First-principles data

r2SCAN+rVV10 predicts that NiCoFeMn [Pmm2, #25] has a magnetic moment of 2.1 μB/atom. Measurements on NiCoFeMn (fcc, Fm-3m) find a saturation moment per atom of 0.19 μB (as-cast, not at 0 K).
DFT-PBE gives the (110) surface of FeAl [Pm-3m] (6.0 Å film) a magnetic moment of 0.8 μB/atom.
DFT-PBE predicts that a (111) slab of fcc Ni (4.0 Å film) has a magnetic moment of 0.7 μB/atom.
DFT-PBE predicts that a (101̄0) slab of PdCo [R3̄m, #166] (6.2 Å film) has a magnetic moment of 1.1 μB/atom.
DFT-PBE predicts that a (101) slab of Co₂CaAs₂ [I4/mmm, #139] (11.2 Å film) has a magnetic moment of 0.1 μB/atom.
DFT-HSE06 gives an isolated sheet of CrI₃ a magnetic moment of 0.8 μB/atom.
DFT-PBEsol predicts that AuNiMn₂ [P4/mmm, #123] has a magnetic moment of 2.1 μB/atom.
r2SCAN+rVV10 gives a (010) slab of NiCoFe₂ [Cm, #8] (6.3 Å film) a magnetic moment of 2.1 μB/atom.
DFT-PBE predicts that a (112̄0) slab of PtNi [R3̄m, #166] (9.5 Å film) has a magnetic moment of 0.6 μB/atom.
DFT-r2SCAN predicts that a (110) slab of Au₄Cr [I4/m, #87] (9.3 Å film) has a magnetic moment of 0.8 μB/atom.
DFT-PBEsol predicts that CoRh [C2/m, #12] has a magnetic moment of 1.1 μB/atom.
DFT-PBEsol predicts that a (010) slab of MnCa₃O₄ [C2/m, #12] (8.3 Å film) has a magnetic moment of 0.6 μB/atom.